Computed values

r²SCAN predicts that ZnAl2S2TeSe in No. 1 has an E_form of -1.0 eV/atom. AM05 predicts that Cr4AlN3 in No. 194 (on the lattice of Ti4AlN3) has a magnetization M of 1.0 Bohr magnetons per atom. WC predicts that Ga2AlP3 in Cm (remark: doubtful) has an electron band mass of 0.28 m_0. r²SCAN gives NiPbH6 in No. 166 an E_form of 0.2 eV/atom. r2SCAN+D3(BJ) predicts that SiCN2 in No. 31 (remark: doubtful) has an E_form of -0.2 eV/atom. r2SCAN-L predicts that ordered SnTe0.25S1.75 in No. 156 (-1.5% biaxial strain in the (0001) plane) has a harmonic mean of the directional hole effective masses of 0.540 m_0. HSE gives Ti2NbMoSe8 in No. 8 (+1.5% biaxial strain in the (100) plane) a density of states within about 0.4 eV of the Fermi energy of 0.172 states/eV per atom, a spin polarisation near the Fermi level of 12.47 % and a largest local magnetic moment (spin contribution) of 0.529 μ_B. HSE predicts that CsClF2 in No. 194 (remark: doubtful: two programs disagree under PBEsol) has a lattice parameter c of 11.70 angstrom. vdW-DF-cx gives ordered AlP0.2As0.8 in No. 166 (+2.4% uniaxial strain along [0001]) a density of states within about 0.2 eV of the Fermi energy of 0.343 states/eV per atom. GGA-PBEsol gives GeSiCSn in No. 24 (+2% uniaxial strain along [010], other dimensions held) an electron band mass of 0.34 m_0. DFT-LDA predicts that NaTlGeF6 in F-43m has an E_form of -2.6 eV/atom. HSE06+D3(BJ) predicts that C12H16CdN2O8 in No. 12 (remark: doubtful: it includes the strain energy of another functional's geometry) has an E_form of -0.6 eV/atom.